Q: What does PBEsol ΔSCF on HSE06 geometries give for a Hf atom (bonded to 6 O at 2.00 to 2.18 Å; 2.3 Å from the defect's centre; 1.1 Å into the monoclinic HfO2 from the interface) at an O vacancy (charge +2; 0.6 Å into the amorphous SiO2 from the interface) in a stack of m-phase HfO<sub>2</sub>(001) on an amorphous SiO<sub>2</sub> layer (remark: atoms' shifts narrowly missed their lab check; one small model of the interface; atoms move off their sites; the frozen core made Hf's shifts 21% too large in test molecules)?
A: The E<sub>B</sub>(Hf 4f, with defect) − E<sub>B</sub>(Hf 4f, same atom without defect) is 0.71 eV, the initial-state contribution to the Hf 4f core-level shift relative to the same atom without the defect is 0.75 eV and the final-state component of the Hf 4f CLS vs. the same atom in the defect-free cell is -0.04 eV.